Hf3WAl8 in Cm, neutral Hf vacancy (next to 12 Al, 1 Hf and 3 W), 36-atom cell, from the pure elements by PET-OMat-S (machine-learned potential) → formation enthalpy 2.46 eV
Bi2La7SbN2 in I4/mmm, O_i⁰ center, 24-atom supercell, referenced to the pure elements by SCAN+rVV10 (remark: doubtful: it includes the strain energy of another functional's geometry) → formation enthalpy -4.53 eV
VTaSi in P-62m, neutral vanadium-on-silicon antisite (6-fold site), 27-atom supercell, referenced to the pure elements by MACE-MPA-0 (machine-learned potential) → formation enthalpy 2.77 eV
pentatitanium trisilicide (Ti5Si3) in I4/mcm, C_i⁰ center, supercell size: 32 atoms, chemical potential limit: Si-rich by DFT (r2SCAN) → formation enthalpy 0.12 eV
Cr3Cu2SbSe8 in R-3m, V_Se⁰ center (next to 3 Cr and 1 Cu), 28-atom supercell, referenced to the pure elements by PET-OMat-S (machine-learned potential) → formation enthalpy 2.21 eV
Y3PdAuAgIn3 in P3, neutral N interstitial, 27-atom cell, from the pure elements by DFT (PBEsol) → formation enthalpy -0.07 eV
Ni2CuAl4 in R3m, neutral Al vacancy (site 1 of 4), 28-atom cell, from the pure elements by PET-OMat-S (machine-learned potential) → formation enthalpy 1.68 eV
Y8Ge5Te in I-4, C_i⁰ center, 28-atom supercell, referenced to the pure elements by rev-vdW-DF2 (remark: doubtful: it includes the strain energy of another functional's geometry) → formation enthalpy 0.90 eV
CaLaPd5As2 in P4/mmm, neutral Pd interstitial, 36-atom cell, from the pure elements by rev-vdW-DF2 (remark: doubtful: it includes the strain energy of another functional's geometry) → formation enthalpy 2.35 eV
Ca2RuNiGe2 in P-4m2, neutral Ge-on-Ca antisite, 24-atom cell, from the pure elements by r2SCAN+rVV10 → formation enthalpy 1.64 eV
V7Ti in R-3m, neutral vanadium-on-titanium antisite, supercell size: 32 atoms, chemical potential limit: Ti-rich by hybrid DFT (HSE06) (remark: doubtful: it includes the strain energy of another functional's geometry) → formation enthalpy -0.44 eV
Zn6S5Se in P31m, Se_S⁰ center (site 1 of 2), 36-atom supercell, referenced to the pure elements by DFT (r2SCAN) → formation enthalpy 0.39 eV
VTi2ZrS8 in P-1, Va_S⁰ center (site 3 of 4), 36-atom supercell, referenced to the pure elements by DFT (PBEsol) → formation enthalpy 2.19 eV
NiSr2H5 in I4mm, V_H⁰ center (site 2 of 2), 32-atom supercell, referenced to the pure elements by AM05 (remark: doubtful: it includes the strain energy of another functional's geometry) → formation enthalpy 0.59 eV
HfFeCo4 in F-43m, neutral Fe-on-Hf antisite, 24-atom cell, from the pure elements by PET-OMat-S (machine-learned potential) → formation enthalpy 1.74 eV
In8Te3Se2S3 in Cm, neutral Se vacancy (site 1 of 2), 48-atom cell, from the pure elements by r2SCAN+SOC (remark: doubtful: it includes the strain energy of another functional's geometry) → formation enthalpy 1.02 eV
Sc4Ru3In in P4/mmm, neutral In vacancy, 32-atom cell, from the pure elements by vdW-DF3-opt1 (remark: doubtful: it includes the strain energy of another functional's geometry) → formation enthalpy 1.50 eV
Cs4SSe in R-3m, neutral S vacancy, 24-atom cell, from the pure elements by SevenNet-l3i5 (machine-learned potential) → formation enthalpy 1.79 eV
Cu4CaSi3 in P4/mmm, V_Ca⁰ center, 32-atom supercell, referenced to the pure elements by PET-OMat-S (machine-learned potential) → formation enthalpy 3.38 eV
Sn2In3Au4Sb in P3m1, V_In⁰ center (site 1 of 3), 30-atom supercell, referenced to the pure elements by DFT (PBEsol) → formation enthalpy 0.83 eV
Al3Co2 in I4/mmm, V_Co⁰ center, supercell size: 25 atoms, chemical potential limit: Al-rich by hybrid DFT (HSE06) (remark: doubtful: it includes the strain energy of another functional's geometry) → formation enthalpy 0.64 eV
rubidium tetracyanoborate (RbBC4N4) in I41/a, V_Rb⁰ center, 40-atom supercell, referenced to the pure elements by PET-OMat-S (machine-learned potential) → formation enthalpy 4.07 eV
MgSc2Hf in R-3m, neutral Sc-on-Hf antisite, 36-atom cell, from the pure elements by TM (remark: doubtful: it includes the strain energy of another functional's geometry) → formation enthalpy -0.02 eV
In4SnMgS8 in R3m, V_S⁰ center (next to 4 In), 28-atom supercell, referenced to the pure elements by DFT (r2SCAN) → formation enthalpy 2.18 eV